First-principles data

Formula	Case	Functional	Remark	IE_v [eV]	First adiabatic ionization energy [eV]
gaseous Al(OH)(Me-amd)2	name: bis(N,N'-dimethylacetamidinato)(hydroxo)aluminium	ωB97M-V//ωB97X-D3(BJ)	not checked against measurements	7.47	7.04
gaseous As(iPr)3	name: triisopropylarsine	PBE0-D3(BJ)//ωB97X-D3(BJ)	-	7.81	7.21